First-principles data

Q: What does r2SCAN meta-GGA give for Sb2Te2SeS (P-1) (remark: doubtful: this method may have relaxed the cell to another structure than the given one)?
A: The volume is 32 Å3/atom.